At the r²SCAN level, a neutral Y vacancy (7-fold site) in Y2MnS4 in Cmc21 (28-atom cell) (remark: not the ground state) shows a total spin moment per cell of 17 μB and a largest local magnetic moment (spin contribution) of 4.399 μB.

According to r²SCAN, the MnRh2Sb(1 0 0) surface in I4/mmm, No. 139 (4.1 Å slab) has an E_surf of 1.46 J/m².

At the HSE level, Al3BP3As in Pmm2, No. 25 shows a calculated largest energy gap near the Fermi level of 1.336 eV and a calculated gap between the highest occupied and lowest unoccupied levels of 1.336 eV.

According to HSE, the IrRh3Cu3(0001) surface in P6_3/m, No. 176 (6.5 Å slab) has a work function Φ of 4.95 eV.

At the rev-vdW-DF2 level, neutral Se_S (site 3 of 3) in TiPt4S3Se7 in P3m1, No. 156 (45-atom cell, μi = μi(pure element)) (remark: doubtful: it includes the strain energy of another functional's geometry) shows a defect formation enthalpy ΔHf of 0.26 eV.

At the GW (G0W0 from r2SCAN) level, Rb3NbSe3Te in R3m, No. 160 shows a calculated largest energy gap near the Fermi level of 3.377 eV and a calculated gap between the highest occupied and lowest unoccupied levels of 3.377 eV.

According to GW (G0W0 from r2SCAN), Ca_Sr in SrH2O2 in Pnma, No. 62 (on 1 of 8 sublattice sites) has a calculated largest energy gap near the Fermi level of 6.694 eV and a calculated gap between the highest occupied and lowest unoccupied levels of 6.694 eV.

According to MACE-MPA-0 (machine-learned potential), SrNiRuGe2 in F222, No. 22 (remark: doubtful: the cell and its end members may not have kept one structure) has a formation energy referenced to the I4/mmm phases of SrRu2Ge2 and SrNi2Ge2 of -0.714 meV per atom.

According to rigid-ion Morse (force field), the K2NiF4-type Sr2TiO4(1 0 0) surface (3.9 Å slab) has an E_surf of 1.02 J/m².

According to PET-OMAD-S (machine-learned potential), Au_Pd in CaPt3PdB in P6/mmm, No. 191 (on 1 of 6 sublattice sites) has a ΔE_sub of -0.15 eV.

At the r2SCAN+SOC level, Fe_Ir in half-Heusler ZrIrAs (on 1 of 8 sublattice sites) shows a calculated gap between the highest occupied and lowest unoccupied levels of 0.000 eV.

At the HSE level, Mg substituting for Zn in CdHg2ZnTe4 in P-42m (1 in 4) shows a ΔE_sub of -0.83 eV.

At the PET-OMat-S (machine-learned potential) level, TaNbInC in P-6m2, No. 187 shows a second-order elastic constant C44 of 106.3 GPa, a Poisson's ratio (Voigt–Reuss–Hill average) of 0.245, a longitudinal sound velocity vl (polycrystalline) of 5.182 km/s, a polycrystalline transverse sound velocity of 3.010 km/s and an elastic Debye temperature θD of 394.7 K.

At the GGA-PBEsol level, a neutral N interstitial in Ta2Nb2VN5 in P-6m2 (40-atom cell) shows an electronic DOS in a window of about ±0.4 eV centered on the Fermi energy of 0.177 states/eV per atom.

According to GGA-PBEsol, K3AuSn4 in Pmmn has a calculated largest energy gap near the Fermi level of 0.401 eV and a calculated gap between the highest occupied and lowest unoccupied levels of 0.401 eV.

According to DFT-LDA, I_Te in 1T-HfTe2 (on 1 of 18 sublattice sites) has an electronic DOS in a window of about ±0.4 eV centered on the Fermi energy of 0.317 states/eV per atom.

According to HSEsol, a 2D sheet of Po3Bi2 in R-3m, No. 166 (thickness of 2 layers) has a calculated direct band gap of 0.564 eV.

According to r²SCAN, a neutral O vacancy (site 2 of 2) in PtNi3O6 in R3 (40-atom cell) has a total spin moment per cell of 0.000 μB and a largest local magnetic moment (spin contribution) of 1.621 μB.

At the WC level, the Sc4Zr5(1 0 1) surface in I4/mmm, No. 139 (8.1 Å slab) shows a work function Φ of 3.31 eV.

At the r2SCAN+D4+SOC level, the ordered MgS0.5Te0.5(11-20) surface in R3m, No. 160 (8.5 Å slab) shows a calculated band gap of 2.87 eV.

According to PET-OMat-S+D3(BJ) (machine-learned potential), a 2D sheet of Bi2Sb4SeTe8 in Cm, No. 8 (thickness of 2 layers) has a cleavage energy Ecl of 0.39 J/m².

At the HSE level, the (110) surface of CaScHf2N4 in Imma (4.6 Å film) (remark: doubtful: it includes the strain energy of another functional's geometry) shows an E_surf of 1.27 J/m².

At the DFT-LDA level, the ReB2-type RuB2(11-20) surface (8.7 Å slab) shows a work function Φ of 5.47 eV.

According to MACE-MPA-0 (machine-learned potential), In substituting for Al (site 1 of 3) in PtCuAl6 in P4/mmm (1 in 24) has a ΔE_sub of 0.67 eV.

At the r2SCAN+rVV10 level, Ge substituting for In (next to 3 As and 1 Sb) in In2Al6AsSb7 in P3m1 (1 in 6) shows a ΔE_sub of 1.52 eV.

At the r²SCAN level, Mn2Fe3Pt2Ni3 in P4mm (remark: not the ground state) shows an electronic DOS in a window of about ±0.4 eV centered on the Fermi energy of 0.725 states/eV per atom, a spin polarization near the Fermi level of -56.92 % and a largest local magnetic moment (spin contribution) of 4.072 μB.

According to GGA-PBEsol, Mg_In (next to 4 Ga and 8 In) in In6GaBi in P4/mmm, No. 123 (on 1 of 24 sublattice sites) has a ΔE_sub of -0.25 eV.

According to HSE, neutral V_Se (site 6 of 8) in ordered Cd0.875Hg0.125Se in P3m1, No. 156 (cell size N_atoms = 48) has a calculated largest energy gap near the Fermi level of 1.244 eV and a calculated gap between the highest occupied and lowest unoccupied levels of 1.244 eV.

According to HSE, neutral S_Te in Pb4S2SeTe in C2, No. 5 (cell size N_atoms = 32) has an average outward breathing displacement of the defect's nearest neighbours of -0.145 Å and a largest host-atom relaxation distance of 0.197 Å.

At the PBEsol+D3 level, Cu_Zn (next to 4 Se) in Zn3SSe2 in P31m, No. 157 (on 1 of 18 sublattice sites) shows a calculated largest energy gap near the Fermi level of 1.180 eV and a calculated gap between the highest occupied and lowest unoccupied levels of 0.000 eV.

According to HSE, the (101) surface of Sr2Ag in I4/mcm (13.2 Å film) has an electronic DOS in a window of about ±0.2 eV centered on the Fermi energy of 0.688 states/eV per atom.

At the HSE level, Hf6NbC4N3 in Cm, No. 8 shows an electronic DOS in a window of about ±0.4 eV centered on the Fermi energy of 0.175 states/eV per atom.